Calculated properties

Compound & System & Functional & Remark & Core-level O 1s binding-energy shift (relative to its element's mean in the defect-free film) [eV] \\
\hline
amorphous InGaZnO4 & O atom (neighbours Ga at 1.89 Å (which has 4 O), Zn at 2.06 Å (4 O), Zn at 2.08 Å (3 O), In at 2.17 Å (5 O); 2.83 Å from the defect) at interstitial H (charge -1; as H on metal; nearest metals Zn at 1.6 Å, Zn at 1.7 Å, Zn at 3.0 Å, Ga at 3.1 Å and Zn at 3.2 Å) & LAK ΔSCF on r2SCAN geometries & not checked against measurements; a learned potential made the glass; usually not the lowest form at this charge; without the cell's charged background, about 0.2 eV higher per unit of positive charge & 0.29 \\